{"formula": "CaMgC3", "sg": "Pmn21", "xc": "r²SCAN", "mean bond length at the Ca site for 5-fold coordination [Å]": 2.496}